{"formula": "fcc silver", "case": "iron at a substitutional site", "xc": "r2SCAN", "remark": "a doubtful electronic state; the same calculation in PBEsol missed its lab check", "defect relaxation volume [Å^3]": -3.4, "biaxial strain coefficient of the formation energy, (111) plane, tensile strain positive [meV/%]": 24, "dE_f/dε (uniaxial stress ∥ [100], tensile ε > 0) [meV/%]": 3}
{"formula": "low-density a-InGaZnO4 model with ρ = 5.53 g·cm⁻³", "case": "In atom (with a share of the trapped electrons; neighbours O at 2.14, 2.14, 2.31 and 2.58 Å; H at 2.31 Å; nearest metal Zn at 2.60 Å; 2.27 Å from the defect) at an O vacancy holding one H (charge -1; as H on metal; the missing O was bonded to 1 In and 2 Ga; nearest metals Ga at 1.6 Å, In at 2.3 Å, Ga at 2.6 Å, Zn at 3.5 Å and Ga at 3.5 Å)", "xc": "r2SCAN", "remark": "such values missed their lab check, which had only other elements; a learned potential made the glass; metals trap two of the electrons, and in HSE06 such forms are almost never as stable as charge +1; includes a lasting rearrangement of the glass", "indium-115 quadrupolar coupling C_Q [MHz]": -374, "quadrupole asymmetry parameter η": 0.84}
{"formula": "gaseous RuOI2", "case": "name: diiodooxoruthenium", "xc": "r²SCAN-D4//ωB97X-D3(BJ)", "remark": "not checked against measurements; a ground state's spin is unsure", "VIE [eV]": 8.47, "adiabatic IE [eV]": 8.53, "AEA [eV]": 2.89}
{"formula": "gas-phase dissociation GeMe3(O2CH) → GeMe2(O2CH) + CH3", "xc": "ωB97M-V//ωB97X-D3(BJ)", "remark": "not checked against measurements", "bond dissociation energy at 0 K [eV]": 3.49}
{"formula": "diamond cubic silicon", "case": "technetium interstitial, charge 0, spin 1/2, about D2d symmetry, nucleus: Si with 4 Si at 2.35 to 2.36 Å, 8.17 Å from the atom with the most spin, mean of 8 alike", "xc": "HSE06", "remark": "sensitive to the k-mesh", "Voronoi atomic spin population ρ [electrons]": 0.003, "p-orbital spin population in the atom's PAW sphere [electrons]": 0.001}
{"formula": "fcc Ir(111) / D022 Al3Nb(112) junction", "case": "bottom layer named first, 13:3 surface-cell coincidence, residual strain ≤ 2.2%, close-packed rows at 21° to those of the preceding crystal", "xc": "PBEsol + Landauer transport", "remark": "the same calculation in r2SCAN missed its lab check on sharp joins of pure metals; an idealized interface; sensitive to the cell, as the crystal has few channels", "area-specific resistance [fΩ m²]": 7.81, "mean electron reflection probability for incidence from the lower Ir [%]": 96.0, "mean electron reflection probability for incidence from the upper Al3Nb [%]": 25.0, "G/A (Landauer) [×10¹⁵ S/m²]": 0.07744}
{"formula": "elementary step cyclo[C(CC)CCHCCHCH]* + O* -> cyclo[C(CC)CCCCHCH]* + OH* on the Ru(10-11) surface", "xc": "harmonic transition-state theory on rev-vdW-DF2", "remark": "this method missed its lab check on barriers", "log10 k_fwd (s⁻¹ per site, unit coverages) at 200 °C": -3.1, "log10 k_fwd (s⁻¹ per site, unit coverages) at 300 °C": -0.2, "log10 k_fwd (s⁻¹ per site, unit coverages) at 400 °C": 1.7, "base-10 logarithm of the per-site reverse rate constant in s⁻¹ at 300 °C and unit coverages": 6.8}
{"formula": "third intermediate in the aqueous cleavage of the Si-O bond of SiF3-OSiH3 (a cluster model of SiO2) by NH3", "case": "3 further explicit waters, etchant at 1 mol/L, associative path; at this point: adduct", "xc": "B3LYP-D4/C-PCM", "interatomic distance r(Si-O) for the bond to the departing group [Å]": 1.925, "d(Si–N) of the new bond [Å]": 1.949, "angle between the newly bound group and the leaving group at the reaction center [°]": 85}
{"formula": "amorphous gallium zinc oxide with an atomic Ga:Zn ratio of 1:5", "case": "Zn atom (bonded to 4 O; 2.47 Å from the defect) at interstitial H (charge +1; as a hydroxyl; nearest metals Zn at 2.3 Å, Zn at 2.4 Å, Zn at 2.5 Å, Zn at 2.7 Å and Zn at 3.0 Å)", "xc": "r2SCAN", "remark": "not checked against measurements; a learned potential made the glass; without the cell's charged background, about 0.2 eV higher per unit of positive charge; with the core hole its sign may differ", "initial-state chemical shift of the Zn 1s binding energy from its mean in the defect-free film [eV]": -0.28, "initial-state contribution to the Zn 1s binding energy shift, referenced to the same atom with no defect present [eV]": 0.14}
{"formula": "(Al, Ta)-codoped t-Hf0.5Zr0.5O2 (P42/nmc) with dopants on 6.25% and 6.25% of cation sites, respectively", "case": "in-plane cell vectors of the polar phase's (001) plane scaled by +2% biaxial strain, own orientation of lowest energy, one special quasi-random Hf14Zr14Al2Ta2O64 cell", "xc": "r²SCAN+rVV10", "remark": "this method missed its lab check; the tetragonal cell is distorted, and is tetragonal only on average", "average low-frequency dielectric constant at constant strain": 27.7, "static ε^S_33 in the film frame, with the fourfold axis in the film plane": 32.4, "smallest eigenvalue of the static ε_r tensor at zero strain change": 17.5, "second-largest principal static permittivity at constant strain": 28.2, "largest principal static dielectric constant at fixed strain": 37.5}
{"formula": "diffusion of the interstitial H along the Σ3 (111)[1-10] symmetric tilt grain boundary in CsCl-type NiAl", "xc": "RPBE", "remark": "not checked against measurements", "segregation energy referenced to the identical defect in bulk NiAl (negative values favor segregation) [eV]": -0.60}
{"formula": "the gas-phase reaction SnCl2(AsH3) → SnCl2 + AsH3", "xc": "a collision-limit estimate on ωB97M-V//PBE0-D3(BJ)", "remark": "not checked against measurements", "upper limit of log10 k∞ (k∞ in s⁻¹) at 200 °C": 13.0}